DFT (PBE) predicts that GaIn3O6 in Cm has a ρ of 6.206 g/cm^3, an average nearest-neighbour interatomic distance of 1.999 Å, a lattice constant a of 13.33 Å, a unit-cell parameter b of 3.343 Å, a unit-cell parameter c of 6.265 Å and a ∠(a, c) of the conventional cell of 102.0 °.
PBE+D3(BJ) gives nitrogen at the selenium position (next to 3 Mo) in trigonal ordered Mo0.5W0.5SSe in P3m1 (sublattice concentration 1/8) a lattice constant a of 3.195 Å, a unit-cell parameter c of 12.39 Å, a mean distance between the dopant and its 3 nearest neighbours of 1.998 Å and a ΔV/V (per-atom volumes) of -1.666 %.
DFT (r2SCAN) gives nitrogen at the oxygen position in β-cristobalite silicon dioxide in I-42d (sublattice concentration 1/16) a total spin moment per cell of 1 μ_B and a largest local spin magnetic moment μ_spin of 0.549 μ_B.
DFT (PBEsol) gives a neutral sulfur vacancy defect in tetragonal ordered AgGa0.5Al0.5S2 in I-4 (32-atom cell, μi = μi(pure element)) a ΔEf of 2.54 eV.